- tetragonal NaScHf2O6 (space group #121), at a pressure of 8 GPa: optB86b-vdW direction-averaged hole mass mh (harmonic mean) 1.221 m_0
- TaTiIr2 (space group P4/mmm): DFT-PBEsol volume 15.1 Å3/atom
- cubic MgPd2In (space group #225): DFT-PBEsol calculated Eg 0.00 eV
- monoclinic GeSiO4 (space group #5), under uniaxial strain of +1.5% in the [100] direction, other dimensions fixed: DFT-PBEsol (remark: doubtful) direction-averaged hole mass mh (harmonic mean) 4.724 m_0
- tetragonal K2OsI5Br (space group #107): SevenNet-l3i5 (machine-learned potential) formation energy per atom -0.74 eV/atom
- monoclinic Cd3HgTe4 (space group #8), (010)-plane biaxial strain: -0.5%: HSE06@PBE calculated Eg 1.02 eV [measured: Cd0.75Hg0.25Te (alloy, F-43m): optical gap = 1.03 eV (film, electrodeposited, annealed at 300 C, optical absorption)]
- monoclinic germanium carbide (space group #8), -1.2% uniaxial strain parallel to [010]: DFT-PBE volume 12.7 Å3/atom
- orthorhombic SrCaZrPtO6 (space group #47): DFT-PBEsol ρ_calc 6.497 g/cm³, nearest-neighbor distance averaged over all atoms 2.152 Å, unit cell dimension a 4.103 Å, cell length b 5.604 Å, c lattice constant 5.668 Å, mean distance d_avg of the 6 nearest atoms from the Pt site 1.989 Å
- trigonal In2Ga2SSe3 (space group #156): r²SCAN+D3(BJ)-ATM formation energy per atom -0.68 eV/atom
- triclinic Mg3GeZn2O6 (space group #1): DFT-PBEsol volume 11.9 Å3/atom
- NaLa2FeO6 (space group R-3): SevenNet-l3i5 (machine-learned potential) volume 13.0 Å3/atom
- Sc2BiAlO6 (space group R3): MACE-MPA-0 (machine-learned potential) volume 11.9 Å3/atom